Simulation summary

crystal, functional, remark, "c_v (harmonic, 500 K) [J/g·K]", "c_v (harmonic, 600 K) [J/g·K]"
amorphous Bi19.3W6Nb4Ta4O66.8, r2SCAN+rVV10, a learned potential made the glass, 0.309, 0.318